crystal, symmetry, system, method, result
Y3Mg3IrPtCu, P-6, 193Ir Mössbauer spectrum, DFT (r2SCAN), isomer shift against Ir metal (Ir) 2.16 mm/s
IrPdZnGa, P4mm, iridium-193 Mössbauer spectra, DFT (r2SCAN), isomer shift against Ir metal (Ir) -1.19 mm/s
ScIrCuSn, F-43m, 193Ir Mössbauer spectrum, DFT (r2SCAN), isomer shift against Ir metal (Ir) 0.34 mm/s; quadrupole splitting (Ir) 0.00 mm/s
Y2RhIrGa, Imm2, iridium-193 Mössbauer spectra, DFT (r2SCAN), isomer shift against Ir metal (Ir) 1.36 mm/s
IrPdPt2, P4/mmm, 193Ir Mössbauer spectrum, DFT (r2SCAN), isomer shift against Ir metal (Ir) -0.41 mm/s
Bi3IrS6, P2_1/m, iridium-193 Mössbauer spectra, r2SCAN+rVV10, isomer shift against Ir metal (Ir) -0.76 mm/s
Zr5Ti4Ir4, I4/m, iridium-193 Mössbauer spectra, DFT (r2SCAN), isomer shift against Ir metal (Ir) 2.57 mm/s
Ti2IrPt5, Pbam, iridium-193 Mössbauer spectra, DFT (r2SCAN), isomer shift against Ir metal (Ir) 0.07 mm/s
Mg2Ir2AgZn5, P4/mbm, iridium-193 Mössbauer spectra, DFT (r2SCAN), isomer shift against Ir metal (Ir) 0.12 mm/s
IrPt2Sb6, P-31m, iridium-193 Mössbauer spectra, DFT (r2SCAN), isomer shift against Ir metal (Ir) -0.79 mm/s
ScIrAl5, P4/mmm, iridium-193 Mössbauer spectra, DFT (r2SCAN), isomer shift against Ir metal (Ir) 0.76 mm/s
Sc2IrCuGa4, Amm2, iridium-193 Mössbauer spectra, DFT (r2SCAN), isomer shift against Ir metal (Ir) 0.29 mm/s
La5IrGe2, Pnma, 193Ir Mössbauer spectrum, DFT (r2SCAN), isomer shift against Ir metal (Ir) 3.04 mm/s
YIrB4, Cmmm, iridium-193 Mössbauer spectra, DFT (r2SCAN), isomer shift against Ir metal (Ir) -0.06 mm/s
LaMg3Ir, P2_1/m, iridium-193 Mössbauer spectra, DFT (r2SCAN), isomer shift against Ir metal (Ir) 1.62 mm/s
Ti2Fe2Ir2InGa, P-4m2, iridium-193 Mössbauer spectra, DFT (r2SCAN), isomer shift against Ir metal (Ir) 0.62 mm/s
La4Ir2Sn3Ge2, C2/m, iridium-193 Mössbauer spectra, DFT (r2SCAN), isomer shift against Ir metal (Ir) 0.04 mm/s
La2RhIrIn4, Amm2, iridium-193 Mössbauer spectra, DFT (r2SCAN), isomer shift against Ir metal (Ir) 0.27 mm/s
La4IrTe2S, P2/m, iridium-193 Mössbauer spectra, r2SCAN+rVV10, isomer shift against Ir metal (Ir) 3.56 mm/s
La2IrCu3Sn4, P-4m2, iridium-193 Mössbauer spectra, DFT (r2SCAN), isomer shift against Ir metal (Ir) -0.27 mm/s
Ir2In2B, Immm, iridium-193 Mössbauer spectra, DFT (r2SCAN), isomer shift against Ir metal (Ir) -0.36 mm/s
Co3IrPt4, Pmma, iridium-193 Mössbauer spectra, DFT (r2SCAN), isomer shift against Ir metal (Ir) -0.14 mm/s
LaNi4Ir, Cmmm, iridium-193 Mössbauer spectra, DFT (r2SCAN), isomer shift against Ir metal (Ir) 1.50 mm/s
Ba4IrCuZn2, P-6m2, iridium-193 Mössbauer spectra, r2SCAN+rVV10, isomer shift against Ir metal (Ir) 1.44 mm/s
Cs3LiIrO4, C2/c, 193Ir Mössbauer spectrum, DFT (r2SCAN), isomer shift against Ir metal (Ir) 1.78 mm/s
La3Mg3IrIn2, P-62m, iridium-193 Mössbauer spectra, DFT (r2SCAN), isomer shift against Ir metal (Ir) 1.97 mm/s
La8IrSe4S3, R-3m, iridium-193 Mössbauer spectra, r2SCAN+rVV10, isomer shift against Ir metal (Ir) 3.66 mm/s
WIr2Al8, Immm, iridium-193 Mössbauer spectra, DFT (r2SCAN), isomer shift against Ir metal (Ir) 0.40 mm/s
Ni4IrGa5, P4/mmm, iridium-193 Mössbauer spectra, DFT (r2SCAN), isomer shift against Ir metal (Ir) -0.94 mm/s
SrTa2Ir2, I4/mmm, 193Ir Mössbauer spectrum, DFT (r2SCAN), isomer shift against Ir metal (Ir) 2.77 mm/s
V6IrGa, Amm2, 193Ir Mössbauer spectrum, DFT (r2SCAN), isomer shift against Ir metal (Ir) 2.16 mm/s
Ti2Mn2RhIrGe2, P-4m2, iridium-193 Mössbauer spectra, DFT (r2SCAN), isomer shift against Ir metal (Ir) 0.21 mm/s